Computed values

Q: What does PET-OMAD-S (machine-learned potential) give for Pt<sub>4</sub>GeSi<sub>3</sub> (Pm, #6)?
A: The G<sub>Hill</sub> is 59.33 GPa and the E<sub>Hill</sub> is 160.4 GPa.